Calculated properties

Q: What does RPBE//rev-vdW-DF2 give for CH3O on Ti5Si3(0001) with mixed Si/Ti termination (1.44 nm² cell) (remark: not checked against measurements; the surface itself rearranges; the program warned about an electronic state)?
A: The average formation energy per adsorbate at a coverage of 9.7 nm⁻², relative to gas-phase CH4, H2O and H2 is 0.92 eV.

Q: What does HSE06 ΔSCF on r²SCAN+rVV10 geometries give for a surface Hf atom (bonded to 6 O, and to F of the adsorbate; 3.3 Å below the adsorbate-free surface's top heavy atom) beside intact adsorbed SiMe3F on OH-terminated amorphous HfO2 (6.7 OH nm⁻²) (coverage 0.84 per nm²) (remark: its lab check passed, but had no case like this; one small patch, and a learned potential made the glass; less sure for a transition metal in a compound)?
A: The XPS chemical shift of Hf 4f7/2 from the substrate component is 0.34 eV.

Task: estimate the r²SCAN+rVV10 result for Ru_2 cluster on Ge(100)-(2×1) with H on both dimer atoms, one apiece (lowest form found, including any reaction with the surface) (remark: an atom lies within the surface; it reacts with the surface, and a lower structure may well be missing).
Answer: r_min(Ru-Ru) within the cluster 2.99 Å, Bader net charge on the supported cluster (positive = electron-deficient) -0.36 e and E_adh (vs. isolated cluster at its as-adsorbed geometry, positive if bound) 7.92 eV

Task: estimate the r²SCAN + T-matrix and Boltzmann transport result for interstitial Mo in zinc-blende BP (F-43m) (neutral, 1e20 defects/cm³) (remark: this method missed its lab check; rough, as an atom is too loosely held to be harmonic).
Answer: average rate of phonon scattering by defects at 1.5 THz 13 ns⁻¹, average rate of phonon scattering by defects at 2 THz 230 ns⁻¹, average rate of phonon scattering by defects at 3 THz 300 ns⁻¹, average rate of phonon scattering by defects at 4 THz 110 ns⁻¹, average rate of phonon scattering by defects at 6 THz 290 ns⁻¹ and average rate of phonon scattering by defects at 8 THz 200 ns⁻¹

Task: estimate the HISS result for an oxygen vacancy with N added, close to the interface between SiO2 and Si(001) (model 3) (1.8 Å into the amorphous SiO2 from interface 1) (remark: one site in one model; includes a wider rearrangement of the stack; its depth differs with its charge; not checked against measurements).
Answer: binding energy referenced to a single N atom in vacuum (p-type limit with EF at the Si VBM, positive for exothermic binding) 7.23 eV

Q: What does transition-state theory on PBEsol give for isolated Ag_ad on Pt(111) (biaxial tension, ε = 1.5%) (remark: not checked against measurements; only a scale, as the barrier is under 3 kT)?
A: The single-path hopping rate in the most favorable direction at 400 °C is 1.4e+11 s⁻¹.

Task: estimate the harmonic transition-state theory on optB88-vdW//rev-vdW-DF2 result for the elementary step Ru(acac)3* → Ru(CH3C(O)CHC(CH2)O)(acac)2* + H* on Ru(0001) with 5.0 CH3 nm⁻² preadsorbed (1.59 nm² cell, acac: acetylacetonate) (remark: the same calculation in rev-vdW-DF2 missed its lab check on clean surfaces' barriers; may be too fast, as any rise to the separated fragments isn't counted).
Answer: log10 of the forward rate constant in s⁻¹ at 200 °C 11.4, log10 of the forward rate constant in s⁻¹ at 300 °C 11.7 and log10 of the forward rate constant in s⁻¹ at 400 °C 11.9

Task: estimate the CCSD(T) with measured sublimation enthalpies result for the reaction Ir(CH2CHCH2)(CO)3(g) + 3/4 N2H4(g) → Ir(s) + 3/2 C2H4(g) + 3 CO(g) + H2(g) + 3/4 N2(g).
Answer: change in enthalpy on reaction, ΔH, at 298 K 0.62 eV

Task: estimate the optB86b-vdW on r²SCAN geometries result for Fe migration by the vacancy mechanism in TaC (Fm-3m) (on Ta's site, paired with a vacancy of Ta) (remark: the same calculation in r2SCAN missed its lab check).
Answer: activation energy of diffusion at a fixed vacancy concentration 4.36 eV

Task: estimate the optB88-vdW//rev-vdW-DF2 result for the reaction Hf(Cp)* + H* → Hf* + CpH* on Hf/N-terminated HfN(100) (remark: this method puts whole depositions too far uphill).
Answer: ΔE of reaction with adsorbates at infinite separation 1.61 eV

Task: estimate the HISS result for interstitial O near the Si2N2O/Si(001) interface (4.4 Å into the amorphous Si2N2O from interface 1, bonded to 2 Si at charge 0, bonded to 3 Si at charge -2) (remark: one site in one model; shallow levels aren't counted; includes a wider rearrangement of the stack).
Answer: charge state stable for all Fermi levels in the Si band gap 0.00 e

Q: What does LAK on r²SCAN geometries give for an O atom (bonded to 2 In and 1 Ga at 1.87 to 2.08 Å) in amorphous indium gallium zinc oxide with an atomic ratio of In:Ga:Zn = 3:1:1 (defect-free, quenched sample 6) (remark: such values missed their lab check; a learned potential made the glass)?
A: The electric quadrupole coupling constant C_Q of the O-17 nucleus is 3.45 MHz.

Task: estimate the DD-r²SCAN result for a complex of a Zr substitutional on Ga and a Ga vacancy in β-gallium oxide (C2/m, #12) (on the Ga site with 4 O neighbours at a mean 1.84 Å and the Ga site with 4 O neighbours at a mean 1.84 Å, net spin 2 μB at charge +2 and 1 μB at charge +1) (remark: the same atoms are lower as another defect; one charge is never the lowest (negative U); the pair isn't bound at some charges).
Answer: E(2+/+) - E_VBM 1.96 eV and E_CBM - E(2+/+) 3.58 eV

Q: What does ωB97X-D3(BJ) give for the transition state for the protolysis reaction TaI5 + HN(CH3)2 → Ta(N(CH3)2)I4 + HI in the gas phase (singlet path, step 1 of 2)?
A: The separation of the hydrogen and iodine atoms between which the reaction forms a bond is 2.24 Å and the Mayer bond order of the H–I bond formed in the reaction is 0.42.

Task: estimate the r²SCAN result for a Ga atom (bonded to 5 O; 2.42 Å from the defect) at interstitial H (charge -1; as H on metal; nearest metals Ga at 1.6 Å, Ga at 2.3 Å, Ga at 2.4 Å, Ga at 2.9 Å and In at 3.2 Å) in amorphous indium gallium oxide with an atomic In:Ga ratio of 1:5 (remark: such values missed their lab check; a learned potential made the glass; usually not the lowest form at this charge).
Answer: ⁷¹Ga C_Q 20.5 MHz and electric field gradient asymmetry parameter 0.27

Task: estimate the LAK on r²SCAN geometries result for a Zn atom (bonded to 4 O; 2.83 Å from the defect) at interstitial H (charge -1; as H on metal; nearest metals Ga at 1.6 Å, Zn at 1.7 Å, Zn at 2.8 Å, Ga at 3.1 Å and Zn at 3.4 Å) in amorphous gallium zinc oxide with an atomic Ga:Zn ratio of 1:2 (remark: such values missed their lab check; a learned potential made the glass; usually not the lowest form at this charge; includes a lasting rearrangement of the glass).
Answer: ⁶⁷Zn NQCC (C_Q) -28.8 MHz

Q: What does HISS give for C at the Si site near the interface of nitrided SiO2 over 4H-SiC(11-20) (2.3 Å into the 4H-SiC from interface 1) (remark: one site in one model; shallow levels aren't counted)?
A: The favoured charge state with the Fermi energy at the 4H-SiC VBM is 1 e and the most stable charge state when EF lies at the CBM of 4H-SiC is 0.00 e.

Q: What does LAK on r²SCAN geometries give for a Ga atom (with a share of the trapped electrons; neighbours O at 1.87, 1.95 and 1.97 Å; nearest metal Ga at 2.42 Å; 1.6 Å from the defect) at an O vacancy (charge 0; the missing O was bonded to 3 Ga; nearest metals Ga at 1.4 Å, Ga at 1.6 Å, Ga at 2.3 Å, In at 3.2 Å and In at 3.7 Å) in amorphous In-Ga oxide (In:Ga = 1:2) (remark: such values missed their lab check; a learned potential made the glass; includes a lasting rearrangement of the glass)?
A: The ⁷¹Ga C_Q is -23.0 MHz and the electric field gradient asymmetry parameter is 0.79.

Q: What does rev-vdW-DF2 give for Zn_3 cluster on graphene (lowest form found, unreacted with the surface) (remark: the same calculation in r2SCAN+rVV10 missed its lab check)?
A: The binding energy per atom relative to isolated adatoms (positive = bound) is 0.06 eV, the detachment energy of one atom to an isolated adatom is 0.16 eV, the ΔE per atom relative to bulk metal is 0.91 eV and the binding energy per atom relative to free atoms (positive = bound) is 0.19 eV.

Q: What does ωB97M-V//r²SCAN+rVV10 give for the reaction O-Cu(dmap)* + H2 → O-CuH* + Hdmap (co-reactant's ligand exchange; following O-H* + Cu(dmap)2 → O-Cu(dmap)* + Hdmap; the grafted Cu is bonded to one O and one OH of the surface; dmap = 1-dimethylamino-2-propoxo) on α-cristobalite SiO2(101) with 4.9 single silanols per nm² (1.63 nm² cell) (remark: not checked against measurements; the reference surface relaxed to a lower form)?
A: The adsorption energy prior to reaction, negative for binding is -0.06 eV, the reaction energy ΔE, separated reactants → separated products is 1.90 eV, the product-complex energy relative to the separated reactants (products adsorbed, not yet desorbed) is 0.36 eV and the desorption energy of the gaseous product is 1.54 eV.

Task: estimate the HSE06 result for a complex of an Al substitutional on In and a W substitutional on In in bixbyite indium oxide (in its lowest form at each charge) (remark: not checked against measurements).
Answer: lowest (most negative or least positive) strain derivative of the formation energy among defect orientations, (001) biaxial tension, charge state +3, Fermi level at the valence band maximum 91 meV/%, upper bound over defect orientations of the formation energy change per unit tensile biaxial strain in the (001) plane, charge +3, Fermi level at VBM 120 meV/%, strain derivative of the defect formation energy for uniaxial stress along [110] (tensile strain positive), charge state +3, EF at the VBM, minimum over defect orientations 27 meV/% and maximum strain derivative of the defect formation energy over orientations, uniaxial tension along [110], charge state +3, Fermi level at the VBM 43 meV/%

Task: estimate the PBE0-D3(BJ)/SMD//B3LYP-D4 result for the Si–H bond of Si(GeH3)3–H, a SiGe cluster model, cleaved by OH⁻ with N(CH3)4⁺ in water (3 further explicit waters, etchant at 1 mol/L, its parts already together, associative path) (remark: this method missed its lab check).
Answer: Gibbs free energy barrier at 25 °C (largest rise from the reactants or any preceding minimum) 76.9 kJ/mol and log10 of the pseudo-first-order Eyring rate constant per bond in s⁻¹ at 25 °C and 1 mol/L preassociated etchant -0.7

Task: estimate the r²SCAN+rVV10 on rev-vdW-DF2 geometries result for an ordered monolayer of the thiol C12H10S (R-SH → RS* + H*, R = biphenyl-4-yl, H* on a surface anion) on bare wurtzite ZnO(10-10) (3.98 molecules per nm², 2 per cell) (remark: this kind of calculation missed its lab check; such changes were mostly too negative).
Answer: coating-induced work function change Δφ from the vacuum level shift under flat-band conditions -0.45 eV

Q: What does BEEF-vdW on rev-vdW-DF2 geometries give for an ordered monolayer of the thiol C18H38S (R-SH → RS* + ½ H2, R = octadecyl) on bare (100) surface of TiC (5.36 molecules per nm², 1 per cell) (remark: this kind of calculation missed its lab check; such changes were mostly too negative)?
A: The work function shift ΔΦ on coating is -2.01 eV.

Q: What does binary-encounter-Bethe (BEB) theory on G0W0 levels//ωB97X-D3(BJ) give for gaseous Sn(tBu) (name: (tert-butyl)tin) (remark: not checked against measurements)?
A: The ionization rate constant Kiz for Maxwellian electrons at Te = 2 eV is 1.7e-15 m³/s, the ionization rate constant Kiz for Maxwellian electrons at Te = 3 eV is 8.4e-15 m³/s, the ionization rate constant Kiz for Maxwellian electrons at Te = 5 eV is 3.7e-14 m³/s and the ionization rate constant Kiz for Maxwellian electrons at Te = 10 eV is 1.5e-13 m³/s.

Task: estimate the r²SCAN+rVV10 result for an adatom of Cr on free-standing monolayer 1T-HfS2 (remark: depends on the cell's size; such values missed their lab check).
Answer: E(-/2-) - E_VBM 2.11 eV, E_CBM - E(-/2-) -0.48 eV and CTL (-1/-2) w.r.t. vacuum -4.60 eV

Q: What does TASK give for an O vacancy near the interface of orthorhombic HfO2(100) on amorphous Al2O3 (2.8 Å into the orthorhombic HfO2 from interface 2, at a site bonded to 4 Hf) (remark: one site in one model; a metastable level in HSE06; the same calculation in HSE06 missed its lab check)?
A: The (+1/0) charge transition level above the VBM of orthorhombic HfO2 is 3.32 eV.

Task: estimate the r²SCAN+rVV10 result for a neutral Zn atom on Ga's site in GaN(000-1) surface with hydrogen adatoms (H on three top atoms in four, 1.05 nm² cell) (remark: this method missed its lab check; may include the trapping of the dopant's carrier; the polar slab has an unscreened field).
Answer: total-energy difference E_2nd layer − E_6th layer -0.55 eV and layer-6-to-layer-4 segregation energy, negative values favour segregation -0.11 eV

Task: estimate the HSE06 result for O_i defect in amorphous In-Ga oxide, cation ratio In:Ga = 3:1 (at a site where it rests at charge 0 as a peroxide ion, with O bonded to In at 2.11 Å, In at 2.13 Å, and O bonded to In at 2.12 Å, Ga at 2.14 Å, Fermi level at the conduction band minimum, against ½O2) (remark: a learned potential made the glass; not checked against measurements, and a related check on crystals missed; a single hole may be bound too weakly; one site in one model; includes a lasting rearrangement of the glass).
Answer: energy required to form the defect in charge state -1 0.51 eV

Q: What does HSE06 give for Ba on Al's site in GaAl7N8 (Cm) (an ordered alloy, on the 2a site with 4 N neighbours at a mean 1.90 Å)?
A: The Ba–N nearest-neighbour bond length for charge +2 is 2.36 Å, the off-centre displacement of the Ba atom at charge +2 is 0.14 Å, the Ba–N nearest-neighbour bond length for charge +1 is 2.34 Å, the off-centre displacement of the Ba atom at charge +1 is 0.18 Å, the Ba–N nearest-neighbour bond length for charge 0 is 2.36 Å and the off-centre displacement of the Ba atom at charge 0 is 0.19 Å.

Q: What does r²SCAN on HSE06 geometries give for Ga on Si's site next to Sc on Si's site in 4H-SiC (P63mc) (4H polytype, charge -1, spin 1/2, on the hexagonal site of Si and the quasi-cubic site of Si, about Cs symmetry, nucleus: C with 2 Si at 1.82 to 1.83 Å, 1 Ga at 2.00 Å and 1 Sc at 2.12 Å, with the most spin)?
A: The local spin population from Voronoi analysis is 0.525 electrons.

Q: What does LAK on r²SCAN geometries give for a Zn atom (bonded to 4 O; 3.49 Å from the defect) at interstitial H (charge +1; as a hydroxyl; nearest metals In at 2.4 Å, Zn at 2.4 Å, In at 2.7 Å, Zn at 2.7 Å and In at 2.7 Å) in amorphous indium zinc oxide with an atomic In:Zn ratio of 1:1 (remark: such values missed their lab check; a learned potential made the glass; the sign means little, as η is near 1)?
A: The ⁶⁷Zn NQCC (C_Q) is -13.0 MHz.